First-principles data

Q: What does HSE06-D3(BJ)//r2SCAN+rVV10 give for the reaction Si3H8(g) → SiH(SiH3)2* + H* (dissociative adsorption) at two top atoms that surface each other across a trough (bare Si and bare Si) on Si(110) surface with its remaining dangling bonds terminated by H (in-plane supercell area 1.25 nm²) (remark: r2SCAN+rVV10 missed its lab check on barriers; the saddle may be that of another motion)?
A: The E_a from the adsorbed state is 0.04 eV, the transition state energy with respect to the isolated reactants is -0.57 eV, the reverse barrier height E_b,rev is 2.27 eV and the overall barrier height, largest energy difference between any state and a later, higher one is 0.04 eV.

Q: What does r2SCAN+rVV10 give for a bilayer of WSSe (S-W-Se from the bottom) on MoSSe (Se-Mo-S from the bottom) sliding from AbA BaB to AbA CbC stacking (sites lettered from the bottom, anions in capitals, strained to a common lattice) (remark: not checked against measurements)?
A: The lattice parameter a is 3.236 Å, the biaxial strain of the MoSSe (Se-Mo-S from the bottom) layer is 0.02 %, the magnitude of the electrostatic potential step across a lone MoSSe layer on this lattice is 0.741 V, the biaxial strain of the WSSe (S-W-Se from the bottom) layer is -0.02 %, the magnitude of the electrostatic potential step across a lone WSSe layer on this lattice is 0.716 V and the change in the electrostatic potential jump, upper minus lower vacuum is 2.3 mV.

Task: estimate the a collision-limit estimate on CCSD(T)//PBE0-D3(BJ) result for the gas-phase reaction PBr → P + Br (remark: not checked against measurements).
Answer: maximum possible log10 k∞ at 200 °C, k∞ in s⁻¹ -13.3, maximum possible log10 k∞ at 300 °C, k∞ in s⁻¹ -8.4 and maximum possible log10 k∞ at 400 °C, k∞ in s⁻¹ -5.0

Q: What does r2SCAN-D4//ωB97X-D3(BJ) give for the gas-phase dissociative ionization e⁻ + BCl2(NEtMe) → BCl2 + NEtMe⁺ (rearranged) + 2 e⁻ (remark: not checked against measurements)?
A: The thermodynamic threshold energy at 0 K is 10.29 eV.

Q: What does optB88-vdW//rev-vdW-DF2 give for the elementary step cyclo[CH2CH2CH2CH2CH]* → cyclo[CH2CH2CH2CHCH]* + H* on the Co/Si-terminated CoSi2(110) surface (remark: not checked against measurements)?
A: The reaction energy at infinite separation of the adsorbed species is -0.13 eV.

Q: What does DFT (LDA) give for wurtzite GaN with Er on 25% of the cation sites (stress-free, one quasi-random Ga36Er12N48 cell, uniform polarization reversal through the layered hexagonal structure) (remark: the same calculation in r2SCAN+rVV10 missed its lab check; real films switch at far lower fields)?
A: The intrinsic coercive field from max. dE/dP along the path, forward switching is 27.3 MV/cm and the E_c (intrinsic, max. path slope, backward) is 26.0 MV/cm.

Task: estimate the r2SCAN with semicore states result for an O atom (bonded to 1 Ga and 2 Zn at 1.78 to 1.93 Å) in amorphous In-Ga-Zn oxide (In:Ga:Zn = 1:1:4) (defect-free, quenched sample 4) (remark: such values missed their lab check; a learned potential made the glass).
Answer: ¹⁷O quadrupole coupling constant (C_Q) 4.85 MHz

Task: estimate the hybrid DFT (HSE06) result for interstitial Si in 4H-SiC (space group P63mc) (4H polytype, charge -1, spin 1/2, about C1 symmetry, nucleus: Si with 4 C at 1.79 to 1.89 Å, 2.82 Å from the atom with the most spin) (remark: this charge is never the stable one; the isotropic part lacks core polarization).
Answer: smallest-magnitude principal value of the ²⁹Si hyperfine tensor -16.3 MHz, median-magnitude eigenvalue of A(²⁹Si) -16.5 MHz and ²⁹Si principal hyperfine coupling constant of largest magnitude -22.1 MHz

Q: What does HSE06 ΔSCF give for an N atom (bonded to 1 H at 1.02 Å, 2 Al at 1.90 Å and 1 Ga at 1.95 Å; 0.9 Å into the Al0.25Ga0.75N from the interface at the N face (000-1) of Al0.25Ga0.75N) in a stack of Al0.25Ga0.75N/SiO2 heterostructure formed on the polar surfaces of Al0.25Ga0.75N (remark: atoms' shifts narrowly missed their lab check; one small model of the interface)?
A: The N 1s XPS peak shift toward higher binding energy from the average position inside the Al0.25Ga0.75N is 0.77 eV.

Q: What does r2SCAN+rVV10 give for RuAl (110) surface, bare before adsorption, with 8.0 × 10¹⁴ I atoms/cm² adsorbed (1.00 nm² slab cell) (remark: from a provisional projection; r2SCAN+rVV10's magnetism here may be an artefact)?
A: The avg. ICOHP (Al–Ru back bonds, intact), before modification, surface Al binding 1 added I is -1.89 eV and the ICOHP_avg,after of retained Al–Ru back bonds for surface Al coordinated by 1 added I is -1.85 eV.

Task: estimate the r2SCAN+rVV10//rev-vdW-DF2 result for CHCHC* on Hf/N-terminated HfN(100) (remark: the same calculation in rev-vdW-DF2 missed its lab check; the program warned about an electronic state).
Answer: formation energy w.r.t. CH4(g) + H2(g) 4.42 eV

Task: estimate the DD-r2SCAN result for the Cu_i-N_O associate in corundum (alumina) (minimum-energy configuration at every charge state) (remark: not checked against measurements).
Answer: P_min (q = 0), lowest principal value of the elastic dipole tensor P_ij (P > 0 for expansion) 16.6 eV, second-largest principal component of the elastic dipole tensor for charge state 0 (positive if the defect expands the lattice) 18.6 eV and elastic dipole tensor, max. principal value (q = 0, > 0 for expansion) 27.0 eV

Task: estimate the HSE06 on r2SCAN geometries result for an In atom (bonded to 6 O; to 5 O without the defect; 2.70 Å from the defect) at interstitial H (charge -1; as a hydroxyl; nearest metals Ga at 2.4 Å, In at 2.5 Å, Ga at 2.6 Å, In at 2.6 Å and In at 2.7 Å) in amorphous In-Ga oxide (In:Ga = 2:1) (remark: such values missed their lab check, which had only other elements; a learned potential made the glass; metals trap two of the electrons, and in HSE06 such forms are almost never as stable as charge +1).
Answer: ¹¹⁵In nuclear quadrupole coupling constant (C_Q) 213 MHz

Task: estimate the r2SCAN-D4//PBE0-D3(BJ) result for gaseous HfI2.
Answer: S–T gap (positive when the singlet is lower) 10.6 kJ/mol

Task: estimate the r2SCAN-D4//PBE0-D3(BJ) result for gaseous NiCl2(OH2).
Answer: relative energy of the broken-symmetry singlet (triplet = 0) 59.2 kJ/mol

Q: What does HSE06 on r2SCAN+rVV10 geometries give for HfO2 with the monoclinic P21/c structure, Co acceptors on 9.38% of the cation sublattice, O-site vacancies (4.69%) providing charge compensation (fully relaxed, single Hf29Co3O61 SQS) (remark: not checked against measurements)?
A: The energy referenced to the polar Pca21 structure is -62.0 meV per formula unit.

Task: estimate the DFT (r2SCAN) result for Al substituted at the W position in non-crystalline W2N (mean value over the sites sampled) (remark: not checked against measurements; a learned potential made the glass; some hops end in hardly any well; some hops don't start from their lowest state; sites were chosen for an easy hop of the host's atom).
Answer: jump barrier into an adjacent tungsten vacancy 0.91 eV and activation energy of the vacancy hop relative to that of W itself (difference in barriers minus vacancy binding) -0.75 eV

Q: What does DFT (r2SCAN) give for germanium (Ge) (space group #227) (compression ∥ [100], all other σ_ij = 0)?
A: The [010] lateral strain at a longitudinal compressive strain of 0.8% is 0.2 %, the [010] lateral strain at a longitudinal compressive strain of 2% is 0.5 %, the [010] lateral strain at a longitudinal compressive strain of 4% is 1.1 %, the [010] lateral strain at a longitudinal compressive strain of 6% is 1.8 %, the [010] lateral strain at a longitudinal compressive strain of 8% is 2.5 % and the [010] lateral strain at a longitudinal compressive strain of 10% is 3.3 %.

Q: What does HSE06 (partly with r2SCAN force constants) + T-matrix and Boltzmann transport give for C_Ga in zincblende gallium arsenide (space group #216) (1E20 defects/cc, defect charge -1, free-carrier scattering off) (remark: the same calculation in r2SCAN missed its lab check on dopants that give free carriers; the defect's scattering is probably a little low; from a small supercell, whose images affect the defect strongly; the force constants are rough)?
A: The mean defect-induced phonon scattering rate at 0.5 THz is 0.13 ns⁻¹, the mean defect-induced phonon scattering rate at 1 THz is 2.7 ns⁻¹, the mean defect-induced phonon scattering rate at 1.5 THz is 23 ns⁻¹, the mean defect-induced phonon scattering rate at 2 THz is 67 ns⁻¹, the mean defect-induced phonon scattering rate at 3 THz is 48 ns⁻¹ and the mean defect-induced phonon scattering rate at 4 THz is 71 ns⁻¹.

Task: estimate the CCSD(T)//ωB97X-D3(BJ) result for the gas-phase dissociative ionization e⁻ + Hacac → CH3C(O)CHC(CH2)OH + H⁺ + 2 e⁻ (parent molecule: acetylacetone (enol)).
Answer: thermodynamic threshold energy at 0 K 17.50 eV

Q: What does optB88-vdW//rev-vdW-DF2 give for an adlayer of atomic N on N-terminated ε-TaN(10-11) (slab cell with a surface area of 1.12 nm²) (remark: not checked against measurements)?
A: The average formation energy per adsorbed species at 0.9 per square nanometre, relative to N2 in the gas phase is -1.63 eV, the average formation energy per adsorbed species at 3.6 per square nanometre, relative to N2 in the gas phase is -1.55 eV and the average formation energy per adsorbed species at 4.5 per square nanometre, relative to N2 in the gas phase is -1.22 eV.

Task: estimate the HISS result for Au on Hf's site in monoclinic HfO2 (space group P21/c) (net spin 1 μB at charge 0 and 0 μB at charge -1) (remark: one charge is never the lowest (negative U); such values missed their lab check).
Answer: vertical PL energy, conduction band electron captured by the defect at q = 0 3.34 eV and optical ionization energy (vertical) for electron detrapping from charge -1 6.32 eV

Task: estimate the rev-vdW-DF2 result for the band of the twist of CH2 bonded to C and Si (mixed with the rock of CH3 bonded to C; the lower in wavenumber of 2 such; one mode per cell) at the reacting site after the step O-H* + Si(nPr)Cl3 → O-Si(nPr)Cl2* + HCl on a-SiO2 terminated by OH at an areal density of 4.1 nm⁻² (1.5 nm² per periodic cell) (remark: such values missed their lab check in r2SCAN+rVV10; one small patch, and a learned potential made the glass; the product may have lower forms).
Answer: harmonic normal-mode frequency 986 cm-1

Task: estimate the DFT (r2SCAN) result for an O atom (bonded to 1 In and 3 Zn; 3.89 Å from the defect) at an O vacancy holding one H (charge +1; as H on metal; the missing O was bonded to 2 In and 1 Ga; nearest metals Ga at 1.8 Å, In at 2.2 Å, In at 2.4 Å, Ga at 3.4 Å and Zn at 3.5 Å) in amorphous In-Ga-Zn oxide (In:Ga:Zn = 3:1:2) (remark: not checked against measurements; a learned potential made the glass; without the cell's charged background, about 0.2 eV higher per unit of positive charge; with the core hole its sign may differ).
Answer: initial-state contribution to the O 1s binding energy shift from the average over O atoms in the defect-free film 0.36 eV and defect-induced initial-state shift in the O 1s binding energy of the same atom 0.21 eV

Q: What does DFT (r2SCAN) give for interstitial-type O defect near the boundary of non-crystalline HfO2 on non-crystalline In3GaZn2O8 (1.0 Å into the amorphous HfO2 from interface 1, bonded to 1 In + 2 O at charge +2, bonded to 1 Hf + 1 In + 1 Zn at charge -2) (remark: one site in one model; shallow levels aren't counted)?
A: The stable defect charge at E_F − E_V = 0, with E_V that of a-In3GaZn2O8 is 1 e and the equilibrium charge state at E_F = E_C in a-In3GaZn2O8 is -2 e.

Q: What does r2SCAN-D4//ωB97X-D3(BJ) give for the gas-phase DEA pathway of SiCl2(PH3) with SiCl2⁻ as the ionic fragment and PH3 as the neutral fragment (remark: not checked against measurements)?
A: The thermodynamic threshold energy at 0 K is -0.93 eV.

Task: estimate the rev-vdW-DF2 result for dissociation of adsorbed MoF4 into MoF3* and F* on Si-terminated t-MoSi2(112) (tetragonal) (remark: this method missed its lab check; the saddle is mainly another motion than the bond's breaking).
Answer: activation energy (E_a) relative to the adsorbed reactant state 0.09 eV

Q: What does DFT (PBEsol) give for wurtzite AlN alloyed with Ca and Hf at 8.33% and 8.33% of the cation sites, respectively ((0001) film, equibiaxial strain +1%, one SQS realization, cell contents Al40Ca4Hf4N48) (remark: the same calculation in r2SCAN+rVV10 missed its lab check)?
A: The kt² is 14.5 %.

Task: estimate the HSE06 on r2SCAN geometries result for an O atom (neighbours Ga at 1.89 Å (which has 4 O), Ga at 1.91 Å (4 O), Ga at 1.96 Å (5 O); 2.47 Å from the defect) at an O vacancy (charge +2; the missing O was bonded to 3 Ga; nearest metals Ga at 2.2 Å, Ga at 2.2 Å, Ga at 2.8 Å, Ga at 3.3 Å and Zn at 3.4 Å) in amorphous Ga-Zn oxide (Ga:Zn = 2:1) (remark: such values missed their lab check; a learned potential made the glass; includes a lasting rearrangement of the glass; the sign means little, as η is near 1).
Answer: ¹⁷O quadrupole coupling constant (C_Q) 5.43 MHz and asymmetry η_Q of the quadrupole coupling tensor 0.83

Task: estimate the r2SCAN+rVV10 result for a free-standing (110) film of 6 cation layers cut from tetragonal (P42/nmc) Hf0.5Zr0.5O2 (indexed on a 3.6 × 3.6 × 5.2 Å cell, Hf and Zr in alternate planes, in-plane lattice relaxed, with areas as cut, bare) (remark: this method missed its lab check).
Answer: cation interlayer relaxation Δd_1,2 vs. bulk (counted from the surface inward, top and bottom averaged) 3.4 %, cation interlayer relaxation Δd_2,3 vs. bulk (counted from the surface inward, top and bottom averaged) 1.6 % and cation interlayer relaxation Δd_3,4 vs. bulk (counted from the surface inward, top and bottom averaged) 1.2 %

Q: What does PBE0-D3(BJ)//ωB97X-D3(BJ) give for gaseous ZnMe(SMe) (name: (methanethiolato)(methyl)zinc) (remark: not checked against measurements; the ion is at best metastable)?
A: The adiabatic electron affinity EA_ad is 0.03 eV and the vertical detachment energy of the anion is 0.96 eV.

Task: estimate the LAK on r2SCAN geometries result for an In atom (bonded to 5 O; 3.06 Å from the defect) at an O vacancy (charge 0; the missing O was bonded to 1 In and 2 Ga; nearest metals In at 1.6 Å, Ga at 1.7 Å, Ga at 2.9 Å, In at 3.1 Å and Zn at 3.4 Å) in amorphous phase of In-Ga-Zn-O with 1:2:1 cation stoichiometry (remark: such values missed their lab check, which had only other elements; a learned potential made the glass; includes a lasting rearrangement of the glass).
Answer: ¹¹⁵In nuclear quadrupole coupling constant (C_Q) 199 MHz